Calculated properties

Compound & Case & Method & Remark & Shortest bond length between an Ru atom of the adsorbate and an Co atom of the surface [Å] \\
\hline
RuO4 adsorbed on bare CoSi2(111), ending in a Si-Co-Si trilayer & coverage 0.91 per nm², intact & rev-vdW-DF2 & partly dissociated, with a bond stretched by over 18%; at best metastable, as a reacted form is lower in r2SCAN+rVV10; a bond of the surface opens & 2.38 \\